First-principles data

Crystal; Symmetry; Theory; Result
NbRuRhAl; P4mm; PET-OMat-S (machine-learned potential); "elastic constant C44 89.90 GPa; Poisson's ratio (Hill average) 0.343; longitudinal speed of sound in a polycrystal 5.781 km/s; transverse speed of sound in a polycrystal 2.829 km/s; elastic Debye temperature 384.6 K"
ordered AlP₀.₅As₀.₅; P3m1; PET-OMAD-S (machine-learned potential); "elastic constant C44 31.26 GPa; Poisson's ratio (Hill average) 0.282; Vickers hardness (empirical estimate) 5.705 GPa; longitudinal speed of sound in a polycrystal 6.372 km/s; transverse speed of sound in a polycrystal 3.510 km/s; elastic Debye temperature 417.9 K"